GeO₄Ti (Cmmm, no. 65), (010) slab, 12.9 Å slab by PBEsol => electron affinity χ 6.42 eV
CrNbO4 (I-4m2), (100) surface, 7.7 Å film by AM05 => electron affinity χ 4.57 eV
Br₆PbTi (R3, no. 146), two-dimensional (2D) nanosheet, 1-layer-thick film by PBE+D3(BJ) => electron affinity χ 5.25 eV
ordered Hf₀.₅Zr₀.₅O₂, slab model of the (010) surface, ca. 10 Å thick, in the ordered crystal's own setting by PBE => electron affinity χ 3.66 eV
BiSb₃Se₂Te₄ (Cm, no. 8), (010) slab, 8.4 Å slab by PBE => electron affinity χ 3.97 eV
CdMgTe₃Zn (P3m1, no. 156), (112̄0) slab, 9.1 Å slab by WC => electron affinity χ 3.61 eV
1T-HfSe₂ (P3̄m1, no. 164), two-dimensional (2D) nanosheet, 4 monolayers by rVV10 => electron affinity χ 5.13 eV
PbSe, (001) film, about 9 Å thick, with Mg for the outermost Pb by HSE06 => electron affinity χ 4.56 eV
3R-MoSe₂, two-dimensional (2D) nanosheet, 3 monolayers by rev-vdW-DF2 (remark: doubtful) => electron affinity χ 4.19 eV
O₄SiZn₂ (Pbam, no. 55), (010) slab, 9.4 Å slab by LDA => electron affinity χ 3.47 eV
ordered AlP₀.₅Sb₀.₅ (R3m, no. 160), (112̄0) slab, 12.4 Å slab by PBEsol => electron affinity χ 4.31 eV
monoclinic HfO₂, (001) slab, 10.3 Å slab by PBEsol => electron affinity χ 3.31 eV; vs measured: HfO2 (phase not stated): electron affinity = 2.7 eV